Computed values

natisite-type GeNa2O5Ti, neutral point defect H_i, 36 atoms/cell
functional: PBEsol
net magnetic moment of the simulation cell (spin only): 1 Bohr magnetons
maximum atom-resolved spin moment: 0.336 Bohr magnetons

La2Pd2In (space group P4/mbm), neutral La-on-Pd antisite, 30-atom cell, from the pure elements
functional: PET-MAD-S 1.6 (machine-learned potential)
defect formation energy: 2.43 eV